According to DFT-r2SCAN, C on O's site next to interstitial H in bixbyite In2O3 (space group Ia-3) (net spin 1 μB at charge +2 and 0 μB at charge +1) (remark: it has rearranged away from the named sites; one charge is never the lowest (negative U); the host also self-traps holes; such values missed their lab check) has a spectral width of the emission at T = 0 K (h⁺ capture, initial q = +1) of 0.42 eV.
According to r2SCAN+rVV10, the ligand transfer F* + Si(CH3)4 → CH3* + SiF(CH3)3, which hands CH3 to a top Pb atom (originally bonded to 7 F) on β-PbF2(111) (1.35 nm² cell) has a ΔZPE of activation from the adsorbed state of -0.02 eV, a ΔZPE‡ (separated reactants → TS) of -0.02 eV and a zero-point energy change upon adsorption prior to reaction of 0 eV.
At the DFT-r2SCAN level, Y migration by the vacancy mechanism in IrAl (space group Pm-3m) (on Al's site, paired with a vacancy of Al) shows a QTAIM (Bader) net atomic charge of Y at the saddle point of 1.65 e, a magnetic moment of Y at the transition state of 0 μB, a transition-state relaxation volume of 11.5 Å³ and a shortest Y–Ir separation in the transition-state geometry of 2.52 Å.
At the PBEsol ΔSCF on r2SCAN+rVV10 geometries level, an O atom (in C4H10O3P; bonded to P, and to Hf of the surface) of reacted BuPO3H2 (split into C4H10O3P (on Hf) and H (on O)) on amorphous HfO2 with 6.7 OH per nm² (coverage 0.42 per nm²) (remark: its lab check passed, but had no case like this; one small patch, and a learned potential made the glass; other products may be lower) shows an O 1s core-level binding energy (CLBE, from the surface's pre-adsorption vacuum level, aligned to one measured peak) of 535.80 eV and a ΔEB(O 1s) relative to the substrate line of 1.29 eV.
At the rev-vdW-DF2 level, the reaction NiH(tmeda)Cl* + H* → Ni(tmeda)Cl* + H2* on Al-terminated NiAl(100) (tmeda: tetramethylethylenediamine) (remark: this method puts whole depositions too far uphill) shows a reaction energy at infinite separation of the adsorbed species of 1.11 eV.
At the DFT-PBEsol level, the band of the O-H stretch of weakly hydrogen-bonded OH bonded to Si (the 3rd highest in wavenumber of 3 such; one mode per cell) at the reacting site after the step O-H* + HfCp2Cl2 → O-Hf(C5H5)2Cl* + HCl on hydroxylated α-cristobalite SiO₂(101) (single silanols, 4.9 OH/nm²) (cell area 1.6 nm²) (remark: not checked against measurements; the product may have lower forms) shows a surface-normal component of the infrared intensity per cell of 130 km/mol.
At the ωB97X-D3(BJ) level, the transition state of the gas-phase protolysis Ru(OH)2Cl2 + H2O → Ru(OH)3Cl + HCl (singlet path) shows a modulus of the imaginary frequency ω‡ of 1066 1/cm and a sum of Hirshfeld charges on the atoms of the first reactant of -0.10 e.
According to RPBE, a Ni adatom on V(110) (remark: the same calculation in r2SCAN+rVV10 missed its lab check on metal adatoms; the slab's magnetism may be an artefact) has an adatom adsorption energy, E_ads = E(slab+atom) − E(slab) − E(atom) of -4.378 eV.
At the RPBE//rev-vdW-DF2 level, Co(CO)₃(NO)* → Co(CO)₂(NO)* + CO* on the (100) face of CoSi, Co/Si-terminated, with 5.1 CH₃ nm⁻² preadsorbed (surface cell area 1.17 nm²) (remark: the barrier may be too high, as the path starts above the reactants' lowest state; the layer rearranges into a higher form than its reference, and a lower one may exist; any barrier to entering the layer is left out) shows a transition-state energy referenced to the vapor-phase reactant of 1.13 eV.
At the harmonic transition-state theory on rev-vdW-DF2 level, the dissociation of adsorbed CH₃OH into adsorbed CH₂OH and H on CO-precovered Ru(0001) (5.9 CO per nm²) (surface cell area 1.02 nm²) (remark: this method missed its lab check on clean surfaces' barriers) shows a 200 °C forward rate constant, log10(k/s⁻¹) of 5.2, a 300 °C forward rate constant, log10(k/s⁻¹) of 6.4, a 400 °C forward rate constant, log10(k/s⁻¹) of 7.3 and a log10 kb (s⁻¹ per site, unit coverages) at 300 °C of 5.1.
At the PBEsol on HSE06 geometries level, a Cl substitutional on C adjacent to a Ti substitutional on Si (ClC–TiSi) in 4H-SiC (4H polytype, charge +2, spin 1/2, on the quasi-cubic site of C and the quasi-cubic site of Si, about Cs symmetry, nucleus: C with 3 Si at 1.83 to 1.88 Å and 1 Ti at 1.96 Å, 1.96 Å from the atom with the most spin) shows an isotropic ¹³C hyperfine coupling constant of -6.19 MHz, a ¹³C anisotropic hyperfine parameter b (A∥ = a + 2b) of 0.63 MHz and a net spin within the atom's Voronoi cell of -0.004 electrons.
At the DFT-HSE06 level, interstitial Si near the interface of HfO2/SiO2 on Si(001) (2.6 Å into the amorphous SiO2 from interface 1, the upper (001) face of Si against SiO2, bonded to 2 O at charge +2, bonded to 1 O + 2 Si at charge -2, Fermi level at the VBM of Si, against Si) (remark: one site in one model; its depth differs with its charge; not checked against measurements) shows an E_form(q = +2) of 3.03 eV.
According to DFT-HSE06, F-doped amorphous Ga-Zn-O (one F_O, Ga:Zn = 1:2) (O site originally coordinated by Ga (1.89 Å) and three Zn (1.96, 2.01 and 2.02 Å)) (remark: a learned potential made the glass; not checked against measurements; one site in one model) has a Fermi level, counted upwards from the conduction band minimum, at which the ion takes two electrons and parts into a neutral O vacancy and a distant ion (charge +1) of 0.35 eV.
At the r2SCAN with half a core hole level, an O atom (neighbours Ga at 1.95 Å (which has 5 O), In at 2.10 Å (6 O), In at 2.11 Å (6 O); 3.62 Å from the defect) at an O vacancy (charge 0; the missing O was bonded to 2 In and 1 Ga; nearest metals Ga at 1.6 Å, In at 1.9 Å, In at 2.4 Å, Ga at 3.0 Å and Ga at 3.4 Å) in a-InGaO (In:Ga = 1:2) (remark: such values missed their lab check; a learned potential made the glass) shows an O K-edge XANES onset shift (same atom, with defect minus without) of 0.25 eV and a shift of the intensity-weighted mean energy of the O K-edge absorption vs. the same atom with the defect absent of 0.32 eV.
According to DD-PBE0 on HSE06 geometries, a P substitutional on Si adjacent to an interstitial H atom (P(Si)–Hᵢ) in zircon-type ZrSiO₄ (charge -1, spin 1/2, about C1 symmetry, nucleus: O with 1 P at 1.58 Å and 2 Zr at 2.25 to 2.36 Å, 2.36 Å from the atom with the most spin) (remark: this charge is never the stable one) has an isotropic ¹⁷O hyperfine constant A_iso of 4.24 MHz, a ¹⁷O dipolar hyperfine coupling T (A∥ = a_iso + 2T) of -1.44 MHz, a ¹⁷O nuclear quadrupole coupling e²Qq/h of -6.08 MHz and a net spin within the atom's Voronoi cell of 0.037 electrons.
According to optB88-vdW, BN (space group P6₃/mmc, hexagonal) (hexagonal layered structure, (0001) plane sheared in [21̄1̄0], with the other stresses fully relaxed) has a shear component of the Cauchy stress at an imposed shear strain of 1.4% of 0.07 GPa, a shear component of the Cauchy stress at an imposed shear strain of 3.5% of 0.18 GPa, a shear component of the Cauchy stress at an imposed shear strain of 7% of 0.31 GPa, a shear component of the Cauchy stress at an imposed shear strain of 8.8% of 0.34 GPa, a shear component of the Cauchy stress at an imposed shear strain of 10.5% of 0.35 GPa and a shear component of the Cauchy stress at an imposed shear strain of 11.5% of 0.36 GPa.